DFT results

Compound, Symmetry, System, Theory, Remark, Result
hydroxylated α-Al₂O₃(0001) surface (15.3 bridging OH nm⁻²), -, "reaction O-H* + (O)2ZrCl2* → (O)3ZrCl* + HCl (later ligand exchange; following O-H* + ZrCl4 → O-ZrCl3* + HCl and then O-H* + O-ZrCl3* → (O)2ZrCl2* + HCl; the grafted Zr is bonded to two O and one OH of the surface), 1.37 nm² surface cell", r²SCAN+rVV10, other bonds change too, "ΔE_ZPE of the reaction, with the products at infinite separation -0.17 eV"
monoclinic hafnia, -, "Ta–N complex (Ta_Hf–N_O), O site, CN = 4 (Hf), d_avg = 2.20 Å, M = 0 μB (q = 0), 1 μB (q = -1)", HISS, such values missed their lab check, "vertical PL energy, conduction band electron captured by the defect at q = 0 0.06 eV; vertical absorption energy for exciting an electron from the defect at charge -1 to the conduction band 1.93 eV"
(101) α-cristobalite SiO₂ bearing 4.9 NH₂ groups per nm², -, "etch step (*O)2SiF2 + H2O(g) → (*O)SiF2(OH) + *OH (H2O breaking the Si-O back bond; once the site has reacted with 1 HF), 1.63 nm² surface cell", HSE06-D3(BJ)//r²SCAN+rVV10 with a ωB97M-V cluster correction, "not checked against measurements; the surface is metastable, as it has a lower form", initial-state adsorption energy Ead (negative for binding) -0.44 eV; reaction energy ΔEr (product relative to isolated reactants) 0.11 eV
decomposition of surface-bound CH₃C(O)₂CHC(O)O to surface-bound CH₃C(O)₂CC(O)O and hydrogen adatom on Rh(100), -, -, harmonic transition-state theory on optB88-vdW//rev-vdW-DF2, the same calculation in rev-vdW-DF2 missed its lab check on barriers, "200 °C forward rate constant, log10(k/s⁻¹) 4.5; 300 °C forward rate constant, log10(k/s⁻¹) 6.2; 400 °C forward rate constant, log10(k/s⁻¹) 7.4; log10 of the reverse rate constant in s⁻¹ at 300 °C, per site at unit coverages 6.1"
lutetium monosilicide, Cmcm, "random substitution of lutetium by silicon, defect-to-lattice-site ratio 6.2:100, corresponding to 12% of the lutetium positions", LDA on PBEsol geometries, many defects may have changed form on relaxing, DOS at EF 0.47 states/(eV atom)
amorphous indium gallium oxide with an atomic In:Ga ratio of 1:1, -, "Ga atom (bonded to 4 O; to 5 O without the defect; 3.06 Å from the defect) at interstitial H (charge -1; as H on metal; nearest metals In at 1.8 Å, In at 2.0 Å, Ga at 3.1 Å, Ga at 3.5 Å and Ga at 3.7 Å)", r2SCAN meta-GGA, "not checked against measurements; a learned potential made the glass; usually not the lowest form at this charge; without the cell's charged background, about 0.2 eV higher per unit of positive charge; with the core hole its sign may differ", "Ga 1s binding energy shift in the initial-state approximation, relative to the Ga mean in the pristine film -0.09 eV; ΔEB(Ga 1s, initial state) with respect to the same site in the defect-free cell -0.14 eV"
the reaction MoOCl4* → MoOCl3* + Cl* on Mo(321) precovered with 7.2 CH3 per nm², -, 1.11 nm² cell, optB88-vdW//rev-vdW-DF2, "the same calculation in rev-vdW-DF2 missed its lab check on clean surfaces' barriers; the saddle has no imaginary mode on a rigid slab; the layer rearranges into a higher form than its reference, and a lower one may exist; the search may have missed a lower arrangement of the layer; any barrier to entering the layer is left out", apparent activation energy relative to the gas-phase reactant -2.76 eV
amorphous In-Ga-Zn-O (In:Ga:Zn = 2:3:1), -, "O atom (neighbours In at 2.08 Å (which has 5 O), Ga at 2.11 Å (5 O), In at 2.14 Å (5 O), Zn at 2.14 Å (4 O); 2.79 Å from the defect) at an O vacancy (charge +2; the missing O was bonded to 1 In, 1 Ga and 1 Zn; nearest metals Zn at 2.3 Å, In at 2.4 Å, Ga at 2.6 Å, In at 3.0 Å and In at 3.2 Å)", r²SCAN with half a core hole, such values missed their lab check; a learned potential made the glass; includes a lasting rearrangement of the glass, defect-induced shift of the same atom's O K-edge onset -0.31 eV; change in oxygen K-edge X-ray absorption centroid energy from that of the same atom without the defect -0.77 eV
bixbyite indium(III) oxide, Ia3̄, "Ga–C complex (Ga_In–C_O), charge +3, spin 1/2, on the In site with 6 O at a mean 2.19 Å, about C1 symmetry, nucleus: In with 5 O at 2.09 to 2.20 Å, with the most spin", DD-PBE0 on HSE06 geometries, probably depends on the cell's size, quadrupolar coupling constant CQ of ¹¹⁵In 199 MHz; spin-up minus spin-down electron count in the atom's Voronoi cell 0.087 electrons
substitutional N on the O site in amorphous Ga-Zn-O (Ga:Zn = 1:1), -, "O site, d(O–Ga) = 1.85, 1.89 Å and d(O–Zn) = 2.12, 2.25 Å in the pristine structure", DD-PBE0, "a learned potential made the glass; not checked against measurements, and a related check on crystals missed; one site in one model", transition level (+/-) below Ec 2.13 eV; transition level (+/-) above Ev 1.97 eV
2×1-reconstructed (100) face of silicon with each row consisting of identically oriented NH₂–Si–Si–H dimers, -, "band of the umbrella of CH3 bonded to N (3 modes per cell) at the reacting site after the step N-H* + Hf(NEtMe)4 → N-Hf(NEtMe)3* + HNEtMe, cell area 1.2 nm²", DFT (PBEsol), the product may have lower forms, harmonic freq. (intensity-weighted avg.) 1370 cm-1
the reaction SiHCl3* → SiCl3* + H* on Si-terminated MnP-type RhSi(011) (axes b < a < c) precovered with 3.8 CH2CHCH2 per nm², -, 1.58 nm² cell, harmonic transition-state theory on rev-vdW-DF2, "this method missed its lab check on clean surfaces' barriers; the layer has a lower arrangement that the search missed; the layer rearranges into a higher form than its reference, and a lower one may exist; any barrier to entering the layer is left out; may be too fast, as any rise to the separated fragments isn't counted; further bonds break past the saddle", "common logarithm of the reaction probability per surface collision from the gas phase at 300 °C, layer blocking not included -4.6"
"Sr-doped polar orthorhombic (Pca2_1) HfO₂ with Sr on 3.12% of cation sites, compensating vacancies on 1.56% and uncompensated vacancies on 1.56% of the O sites", -, "zero stress, one Hf₃₁SrO₆₂ SQS supercell, coherent switching path through the t-phase", DFT-LDA, not checked against measurements; the tetragonal structure is distorted, "ferroelectric switching barrier 73.1 meV per formula unit; ΔE(reversed − initial), same dopant site occupancy 36.5 meV per formula unit; spontaneous polarization Ps (half the switched charge along c) 51.9 μC/cm²"
titanium monocarbide, Fm3̄m, "Os diffusion via vacancies, replacing carbon, with a carbon-site vacancy as its partner", PBEsol on r²SCAN geometries, not checked against measurements, impurity–vacancy binding energy (positive if attractive) 0.76 eV
bare Ru(0001), -, "surface Ru atom (bonded to H and 9 Ru, and to Ru of the adsorbate; level with the adsorbate-free surface's top heavy atom) beside reacted Ru(EtCp)2 (rearranged), coverage 0.99 per nm²", PBEsol ΔSCF on r²SCAN+rVV10 geometries, "its lab check passed, but had no case like this; other products may be lower", BE(Ru 3d5/2) relative to the Fermi edge with single-line experimental calibration 279.73 eV; Ru 3d5/2 core-level shift with respect to the substrate line -0.26 eV
clean (101̄0) facet of wurtzite-structure ZnO, -, "ligand transfer O* + BF3 → O-BF2* + F*, which hands F to a top Zn atom (originally bonded to 3 O), 1.34 nm² surface cell", r²SCAN+rVV10, the saddle covers only a later part of the step, zero-point contribution to the energy of the transition state above the separated reactants 0.01 eV
Nb_Hf in the TiN(001)/m-HfO₂(010)/TiN(001) stack with 7.5 excess O per nm², -, "distance 3.0 Å to the electrode's outermost atomic plane, interface 1, bonds to 7 O, 9.4×10¹³ cm⁻²", r2SCAN meta-GGA, one site in one model; not checked against measurements, formation energy at the electrode's Fermi level (against bcc Nb and hcp Hf) 2.26 eV
distorted cubic TaN(100) without adsorbates, -, "C atom (in C12H30N4W; bonded to 3 H and C; one of 6 alike) of reacted W(NtBu)2(NMe2)2 (split into C10H24N3W (on N and Ta) and C2H6N (on Ta)), surface concentration Γ = 0.65 nm⁻²", r²SCAN on r²SCAN+rVV10 geometries, "the thin slab distorts; the surface is metastable, as it has a lower form; other products may be lower", initial-state Bader charge of C (no core hole) 0.02 e; range of initial-state C 1s core-level shifts among like atoms (max − min) 0.27 eV
cobalt disilicide, Fm3̄m, "self-supporting film (orientation (111), thickness 0.61 nm), 6-atomic-layer slab, both surfaces Si-terminated, unrelaxed spacing of 0.77 Å to the subsurface Co layer, ordered F adlayer (8.2 atoms/nm²) on the top surface, T = 300 K, transport along [12̄1]", r2SCAN meta-GGA, not checked against measurements, ballistic conductance per unit width for a Fermi level shift of +0.2 eV 3.81 G₀/nm
WSi2, I4/mmm, "C trapped at a vacancy of Si, C next to 1 Si and 4 W", r²SCAN+rVV10 on rescaled r²SCAN geometries, not checked against measurements, "vacancy trapping energy of interstitial carbon neglecting zero-point energy (positive when trapping is favorable) 3.04 eV; vacancy trap binding energy for the carbon interstitial (attraction positive, r2SCAN ZPVE included) 3.09 eV"
aqueous-phase reaction between HOCl and GeH₂(OH)(GeH₃) forming HCl and GeH₂(OH)(OGeH₃), -, "1 M in pure H2O, no dissociation, no explicit solvent waters", LC-ωPBE-D3(BJ)/SMD//B3LYP-D4, checked against only a few measurements, Gibbs free energy change for the reaction at 25 °C -288.3 kJ/mol
reaction Ru(dmbd)* → Ru* + dmbd* on Al/Ru-terminated RuAl(110), -, "dmbd: 2,3-dimethylbutadiene", rev-vdW-DF2, this method puts whole depositions too far uphill, energy of reaction with all species adsorbed separately 0.17 eV
HfZrO4, Pc, "N on O's site next to Sc on Hf's site, polar orthorhombic phase, Hf and Zr in alternate (001) planes, charge 0, at a 3-fold site of O, C1 symmetry", r2SCAN meta-GGA, -, length of the defect's N-O bond 1.520 Å; total spin moment m_spin 0 μB
"two-layer SnSSe on ZrSe₂ heterostructure in the AbC BaC stacking, with S-Sn-Se sequence from the bottom in the top layer", -, "site order bottom to top, uppercase = anion, coherently strained layers", HSE06-D3(BJ) on r²SCAN+rVV10 geometries, not checked against measurements, electrostatic potential offset between vacuum plateaus (top minus bottom) 235.9 mV